Calculated properties

When a (111)-oriented surface of Ca3Sn2O7 (Amm2) is calculated with r2SCAN, the surface energy is 1.1 J/m².

When a (110)-oriented surface of YRu4Ge2 (P4_2/mnm) is calculated with r2SCAN (remark: on the Ru side of (110), next to Ru), the energy barrier for dissociating gaseous N2 on the surface (r²SCAN) is 0.86 eV, the Ea(N2* dissociation, r2SCAN) is 1.80 eV, the r2SCAN transition-state energy for N2 dissociation is 0.86 eV and the final-state energy for N2 dissociation onto adjacent sites (r2SCAN) is -0.07 eV.

We ran HSE06 on Ba5O4F2 (P-3m1) and found that its computed Eg (direct) is 3.75 eV.

We ran r2SCAN on Ba2Pd3PtTl2In2 (Pm) and found that its atomic volume is 25 Å^3/atom.

We ran r2SCAN on TiTa3Os4Ir4Zn3Al (P-43m) and found that its ΔEf is -0.6 eV/atom.

When Cs2Rb6K6Si4Te3F24 (R-3m) is calculated with r2SCAN, the computed VBM–CBM gap is 2.7 eV.

When Mg2ZrV2O6 (Pnma) is calculated with r²SCAN+U, the ΔEf is -2.9 eV/atom.

When In2V3Cl8 (C2/m) is calculated with r²SCAN+rVV10, the bulk elastic modulus is 22 GPa.

We ran r2SCAN on GaV3O9 (P63/m) and found that its ΔEf is -2.4 eV/atom.

When Cu2Zn7Se8 (Imm2) is calculated with HSE06, the computed VBM–CBM gap is 1.5 eV.

When Ba3Pt2O7 (Cc) is calculated with r2SCAN (remark: the magnetic order is undecided), the magnetic moment per atom is 0.1 Bohr magnetons per atom.

We ran r2SCAN on LaPdGa (Pnma) and found that its mass density is 8.03 g/cm3, its decomposition energy ΔEd (compound minus competing phases) is -28 meV/atom, its E_coh per atom is 4.51 eV/atom and its density of states at the Fermi energy is 0.44 per eV per atom.

We ran HSE06 on RbZn2GaS4 (C2/c) and found that its computed VBM–CBM gap is 3.5 eV.

When a Na substitutional on Cd in Cs2MgCd2Te4 (Ibam) is calculated with the study of a defect (r²SCAN+rVV10, against HSE06's band edges), the E_f(defect) at EF = (EV + EC)/2 for the most favorable chemical potentials is -0.11 eV.

When a (101)-oriented surface of MnCo3B2 (Fmm2) is calculated with r2SCAN, the surface energy is 2.6 J/m².

We ran r2SCAN on B2 RuGa (Pm-3m) and found that its modulus of rigidity is 104 GPa and its E is 270 GPa.

We ran r2SCAN on MnHfTe (P4/nmm) and found that its ΔEf is -0.5 eV/atom.

When a neutral vacant Nb site in YNb3O6 (Cm) (Nb-rich growth conditions) is calculated with PBEsol, the formation energy E_f is 3.6 eV.

When Pt2ZrIn (P6_3/mmc) (temperature: 1600) is calculated with PET-MAD, by classical dynamics, the mean CLTE, 300 K to 1600 K (MD, universal potential) is 14.3 ppm/K.

When Cs2SrTaO4F (Cmcm) is calculated with r2SCAN, the decomposition energy ΔEd (compound minus competing phases) is -15 meV/atom.

We ran HSE06 on Rb6Mg2O5 (P4_2/mnm) and found that its magnetic moment per atom is 0.0 Bohr magnetons per atom.

When a (111)-oriented surface of D03 Fe3Co is calculated with r2SCAN, the surface energy is 2.9 J/m².

We ran r²SCAN+rVV10 on HgCd2F6 (P-6) and found that its ΔEf is -2.2 eV/atom.

When LiVO3 (R-3) is calculated with r²SCAN+U, the magnetic moment per atom is 0.0 Bohr magnetons per atom.

When LaNi2As2 (Pnma) is calculated with r2SCAN, the mass density is 7.55 g/cm3, the E_coh per atom is 4.73 eV/atom and the density of states at the Fermi energy is 0.434 per eV per atom.

We ran r2SCAN on Fe2CoAs (F-43m) and found that its bulk elastic modulus is 197 GPa.

We ran r2SCAN on Zr3Si2As4 (Pnma) and found that its bulk elastic modulus is 122 GPa.

We ran r2SCAN on Ta2ReAl3 (P6_3/mmc) and found that its degree of current spin polarization (negative when minority-spin dominated) is 0.00 %, its lowest intraband plasma frequency over all polarization directions is 2.45 eV, its max. eigenvalue of the ωp tensor is 2.70 eV, its ρλ product is 27.1 10⁻¹⁶ Ω m², its best-axis resistivity scaling figure of merit ρ0 × λ is 25.7 10⁻¹⁶ Ω m² and its resistivity times electron mean free path along the axis where the product is largest is 30.6 10⁻¹⁶ Ω m².

We ran r2SCAN on Fe7Co (Im-3m) and found that its magnetic moment per atom is 2.5 Bohr magnetons per atom.

When Sc3Ta2Pb2B8 (R-3m) is calculated with r2SCAN, the computed VBM–CBM gap is 0.0 eV.

We ran r2SCAN on VAl4 (C2/m) (remark: the magnetic order is undecided) and found that its largest site-resolved magnetic moment is 0.50 Bohr magnetons, its saturation magnetic polarisation Js is 0.00 T, its spin polarization ratio at the Fermi energy (absolute value) is 0.00 % and its energetic preference for ferromagnetism over the lowest-lying alternative ordering is -1 meV per magnetic atom.

We ran r2SCAN on Li6Hf2TiN6 (P-31m) and found that its bulk elastic modulus is 143 GPa.